DFT results

r2SCAN+rVV10 run on (benzene)(1,3-cyclohexadiene)ruthenium adsorbed on hydroxylated monoclinic ZrO2(-111), with 4.5 bridging OH per nm², coverage 0.75 per nm², intact (remark: not checked against measurements) finished: adsorption energy (negative if bound) = -0.96 eV
DFT-r2SCAN run on an O vacancy near the interface of Al2O3 on cation-terminated In0.5Ga0.5As(001), 0.1 Å into the In0.5Ga0.5As from interface 1, the upper cation-terminated (001) face of In0.5Ga0.5As against Al2O3, total charge +2, reaction: H in the O vacancy + H on a nearby anion → the vacancy + H2 (remark: one path at one site in one model; not checked against measurements) finished: activation barrier in the forward direction = 1.36 eV
r2SCAN + T-matrix and Boltzmann transport run on zinc-blende GaAs (No. 216), C replacing Ga, charge -1, no free-carrier scattering (remark: this method missed its lab check on dopants that give free carriers; the defect's scattering is probably a little low) finished: lattice thermal conductivity at 300 K for a defect concentration of 1 × 10¹⁷ cm⁻³ = 42.5 W/mK, lattice thermal conductivity at 300 K for a defect concentration of 1 × 10¹⁸ cm⁻³ = 42.0 W/mK, lattice thermal conductivity κl (300 K, 1e19 defects/cm³) = 37.5 W/mK, lattice thermal conductivity at 300 K for a defect concentration of 1 × 10²⁰ cm⁻³ = 21.6 W/mK, phonon thermal conductivity at 300 K and a defect density of 1 × 10²¹ cm⁻³ = 7.52 W/mK
ωB97X-D3(BJ) run on gas-phase ligand exchange between NbF5 and BH3 to form NbHF4 and BH2F finished: d(Nb–H) of the new bond in the first product = 1.73 angstrom, Nb-H Mayer BO (bond formed, product 1) = 0.96, Hirshfeld charge of Nb in the first product = 1.05 e, d(B–F) of the new bond in the second product = 1.32 angstrom, Mayer bond order (MBO) of the newly formed B–F bond in the second product = 1.21, Hirshfeld charge of the boron atom in the second product = 0.26 e
ωB97M-V//ωB97X-D3(BJ) run on gas-phase dissociation Ti(CF3)(OMe)3⁺ → Ti(CF3)(OMe)2⁺ (rearranged) + OCH3 (remark: not checked against measurements) finished: dissociation energy D_0 = 1.22 eV
DFT-r2SCAN run on zinc-blende SiGe (No. 216), Zn interstitial defect, an ordered alloy, in its lowest form at each charge (remark: not checked against measurements) finished: triply degenerate eigenvalue of the elastic dipole tensor (q = 0, > 0 for dilatation of the crystal) = 6.9 eV
HSE06 on r2SCAN geometries run on amorphous In-Zn oxide (In:Zn = 1:1), Zn atom (neighbours O at 1.97, 1.97, 2.03 and 2.09 Å; H at 1.82 Å; nearest metal In at 2.90 Å; 1.82 Å from the defect) at interstitial H (charge 0; as H on metal; nearest metals Zn at 1.8 Å, Zn at 1.8 Å, Zn at 2.9 Å, Zn at 3.1 Å and In at 3.6 Å) (remark: a learned potential made the glass; the isotropic part lacks core polarization; this form is never the stable one in HSE06) finished: ⁶⁷Zn isotropic hyperfine parameter A_iso = -48.3 MHz, zinc-67 principal hyperfine parameter A of smallest magnitude = -35.0 MHz, intermediate-magnitude principal value of the ⁶⁷Zn hyperfine tensor = -52.7 MHz, largest-magnitude principal value of the ⁶⁷Zn hyperfine tensor = -57.1 MHz
DFT-r2SCAN run on amorphous In-Ga-Zn oxide (In:Ga:Zn = 2:3:1), O atom (bonded to 1 In, 1 Ga and 1 Zn at 1.82 to 2.08 Å), defect-free, quenched sample 1 (remark: such values missed their lab check; a learned potential made the glass) finished: C_Q (e²qQ/h) of ¹⁷O = 4.93 MHz, EFG asymmetry parameter η = 0.28
r2SCAN-D4//ωB97X-D3(BJ) run on gas-phase dissociation Ge(CH2SiMe3)Cl3 → GeCl3 + CH2SiMe3 (remark: not checked against measurements) finished: energy required to break the bond at T = 0 K = 3.12 eV
rev-vdW-DF2 run on interstitial F in the subsurface of Si-terminated Mo3Si(110), 1.5 F atoms/nm², most stable site 2.15 to 4.3 Å deep finished: lowest of three vibrational eigenfrequencies with only the F atom free to move = 333 cm-1, ν_mid(F) (middle of 3 modes, fixed host) = 369 cm-1, ν_max(F) (highest of 3 modes, fixed host) = 494 cm-1
DFT-HSE06 run on near-interfacial V_O in a stack of nitrided SiO2 on the polar basal planes of 4H-SiC, 2.3 Å into the amorphous SiO2 from interface 2, the C face, (000-1), of 4H-SiC against nitrided SiO2, at a site bonded to 2 Si, Fermi level at the VBM of 4H-SiC, against O2 molecules (remark: one site in one model; not converged with the cell's size; not checked against measurements) finished: E_f (q = +2) = 3.46 eV
B2GP-PLYP-D3(BJ)//ωB97X-D3(BJ) run on dipolar dissociation (DD) channel e⁻ + BCl2(NH2) → Cl⁻ + [BCl(NH2)]⁺ + e⁻ (gas phase) (remark: not checked against measurements) finished: reaction threshold energy from thermochemistry at 0 K = 8.40 eV